Sr$_{3}$ZnAs$_{3}$ (strontium zinc arsenide) (space group Cmce)
functional: r²SCAN+rVV10
volume per atom: 28.0 A^3/atom

Gd3ZrO (space group Pm-3m)
functional: DFT (r2SCAN)
D(E$_{F}$): 0.86 per eV per atom

Cs$_{4}$PuCl$_{6}$ (cesium plutonium chloride) (space group Cmce)
functional: r²SCAN+U
enthalpy of formation: -2.26 eV per atom

Pd6PtCu5 (space group Cmmm)
functional: DFT (r2SCAN)
unscreened free-electron (Drude) plasma energy: 4.82 eV
smallest principal Drude plasma energy ħω_p: 4.31 eV
localised surface plasmon Q factor (−ε$_{1}$/ε$_{2}$) for 633 nm light: 0.71
percentage of solar radiation absorbed by an opaque slab: 30 %
T$_{lum}$ (film thickness 10 nm): 26 %
spectral extent of optical hyperbolicity: 0.00 eV

K$_{3}$ClF$_{2}$ (space group Immm)
functional: r²SCAN+rVV10
enthalpy of formation: -2.70 eV per atom

HfCoAl$_{4}$ intermetallic (space group Pmma)
functional: DFT (r2SCAN)
magnetic moment: 0.09 μ_B/atom

Sr$_{2}$Ca$_{3}$Ga$_{2}$ intermetallic (space group C2/m)
functional: DFT (r2SCAN)
resistivity × MFP, worst axis: 76.3 ×10⁻¹⁶ Ω m²
current spin polarization: 18 %

LaRu2CP (space group Cmcm)
functional: DFT (r2SCAN)
imaginary part of the interband dielectric function at 3 eV: 15
imaginary part of the interband dielectric function at 5 eV: 8.1

Sc2Hf3NbN6 (space group C2/m)
functional: DFT (r2SCAN)
average Bader charge of Sc: 1.78 e
average Bader charge of Hf: 2.16 e
average Bader charge of Nb: 1.60 e
average Bader charge of N: -1.94 e

V$_{2}$MoSiO$_{6}$ (space group P1)
functional: r²SCAN+U
electron effective mass at 19° from [11−1]: 3.3 mₑ
electron effective mass at 15° from [1−10]: 4.8 mₑ
conduction-band effective mass 12° off the bc-plane normal: 22 mₑ

InWO$_{2}$ (indium tungsten oxide) (space group C2/m)
functional: r²SCAN+U
46 component of the elastic stiffness tensor in Voigt notation: -8.4 GPa

Na$_{2}$Ga$_{2}$TeSe$_{3}$ (space group C2)
functional: r²SCAN+rVV10
electron effective mass along the b axis: 0.23 mₑ
electron effective mass at 2° from [10−1]: 0.24 mₑ
electron effective mass at 22° from c*: 0.26 mₑ